First-principles data

Compound, Case, Method, Remark, "Slab valence band maximum (VBM) including surface states, relative to vacuum, before reaction [eV]", pre-reaction lowest unoccupied energy level of the slab with respect to vacuum [eV]
a-Si₃N₄ with 4.3 NH₂/nm² and 4.3 NH/nm², "etch step (*N)3Si(NH2) + HF(g) + H2O(g) → (*N)2SiF(NH2) + *NH + H2O(g) (HF breaking the Si-N back bond, with H2O as the proton's relay), initial d(Si-N) = 1.73, 1.73, 1.79, 1.79 Å at the reacting Si, 1.79 Å bond broken, cell area 1.16 nm²", r2SCAN+rVV10, "one patch of a glass that a learned potential made; one site of one small amorphous model; the surface is metastable, as it has a lower form", -4.52, -0.78